Crystal  Space group  System  Theory  Remark  Migration barrier (within the (010) plane) [eV]  Migration barrier (in all three dimensions) [eV]  Solution energy at the highest saddle (against bulk Co) [eV]
molybdenum hemicarbide  Pbcn, No. 60  cobalt diffusing interstitially, a < c < b  optB86b-vdW on r²SCAN geometries  not checked against measurements; a lower path may be missing  1.08  1.31  4.27